First-principles data

A surface Ti atom (bonded to 7 Si, and to N of the adsorbate; 0.2 Å above the adsorbate-free surface's top heavy atom; one of 2 alike) beside reacted Sn(NMe2)4 (split into C2H6NSn (on Si and Ti), 2 × C2H6N (on Ti) and C2H6N (on Si)) on clean C54-TiSi₂(001) (coverage 0.64 per nm²) was studied in PBEsol ΔSCF on r2SCAN+rVV10 geometries (remark: its lab check passed, but had no case like this; the thin slab distorts; the surface is metastable, as it has a lower form; other products may be lower), where its Ti 2p3/2 core-level shift with respect to the substrate line equals 0.75 eV.
Within r2SCAN ΔSCF on r2SCAN+rVV10 geometries, a surface Ti atom (bonded to 5 N, and to N of the adsorbate; 0.2 Å above the adsorbate-free surface's top heavy atom) beside intact adsorbed NO on bare TiN(100) (coverage 0.86 per nm²) (remark: its lab check passed, but had no case like this) is found to have a Ti 2p3/2 core-level shift with respect to the substrate line of -0.09 eV, a Ti 2p3/2 initial-state shift vs. the substrate line of -0.52 eV and a core-hole screening contribution to the Ti 2p3/2 BE shift relative to the substrate signal of 0.43 eV.
Within HSE06 ΔSCF on r2SCAN+rVV10 geometries, a Ti atom (bonded to 4 N, and to O of the surface) of intact adsorbed Ti(NMe2)4 on clean MgO(100) slab (coverage 0.71 per nm²) (remark: not checked against measurements; less sure for a transition metal in a compound) is found to have a core-level Ti 2p3/2 binding-energy shift (relative to Ti bonded to 4 N in gaseous Ti(NMe2)4) of 0.16 eV.
A Ti atom (bonded to 4 Cl, and to 2 O of the surface) of intact adsorbed TiCl4 on a-Al₂O₃ functionalized with OH at 7.2 groups/nm² (coverage 0.90 per nm²) was studied in PBEsol ΔSCF on r2SCAN+rVV10 geometries (remark: not checked against measurements; one small patch, and a learned potential made the glass; the surface is metastable, as it has a lower form; less sure, as electrons probably drifted into a level that the hole pulls down; less sure for a transition metal in a compound), where its titanium 2p3/2 core-electron binding energy shift (ΔCEBE) from Ti bonded to 4 Cl in gaseous TiCl₄ equals -1.83 eV.
A surface Ti atom (bonded to 5 O, and to N of the adsorbate; 1.5 Å below the adsorbate-free surface's top heavy atom) beside intact adsorbed SiMe3(NMe2) on hydroxylated anatase TiO₂(001) at a terminal OH coverage of 4.7 nm⁻² (coverage 0.78 per nm²) was studied in PBEsol ΔSCF on r2SCAN+rVV10 geometries (remark: its lab check passed, but had no case like this; the real surface's full reconstruction is left out; at best metastable, as a reacted form is lower; less sure for a transition metal in a compound), where its Ti 2p3/2 core-level shift with respect to the substrate line equals -0.15 eV.
A Ti atom (bonded to 4 N) of gaseous tetrakis(ethylmethylamido)titanium (Ti(NEtMe)4) (isolated molecule) was studied in RPBE ΔSCF on r2SCAN+rVV10 geometries (remark: less sure for a transition metal in a compound), where its titanium 2p3/2 core-electron binding energy shift (ΔCEBE) from Ti bonded to 4 Cl in gaseous TiCl₄ equals -4.32 eV.
A Ti atom (bonded to 4 I, and to O of the surface) of intact adsorbed TiI4 on (101)-oriented α-cristobalite SiO₂ with a single-silanol surface concentration of 4.9 × 10¹⁴ cm⁻² (coverage 0.61 per nm²) was studied in r2SCAN ΔSCF on r2SCAN+rVV10 geometries (remark: not checked against measurements; less sure for a transition metal in a compound), where its core-level Ti 2p3/2 binding-energy shift (relative to Ti bonded to 4 I in gaseous titanium tetraiodide) equals -0.49 eV, its initial-state part of the Ti 2p3/2 shift (relative to Ti bonded to 4 I in gaseous titanium tetraiodide) equals 0.16 eV and its final-state (screening) part of the Ti 2p3/2 shift (relative to Ti bonded to 4 I in gaseous titanium tetraiodide) equals -0.65 eV.
Within r2SCAN ΔSCF on r2SCAN+rVV10 geometries, a Ti atom (in C6H18N3Ti; bonded to 3 N, and to N of the surface) of the adsorbed product of the step N-H* + Ti(NMe2)4 → N-Ti(NMe2)3* + HNMe2 on β-Si3N4(0001) with 6.0 NH2 and 6.0 NH per nm² (coverage 0.67 per nm²) (remark: not checked against measurements; the product may have lower forms; less sure, as electrons probably drifted into a level that the hole pulls down; less sure for a transition metal in a compound) is found to have a core-level Ti 2p3/2 binding-energy shift (relative to Ti bonded to 4 N in gaseous Ti(NMe2)4) of -0.58 eV and a final-state (screening) part of the Ti 2p3/2 shift (relative to Ti bonded to 4 N in gaseous Ti(NMe2)4) of -0.85 eV.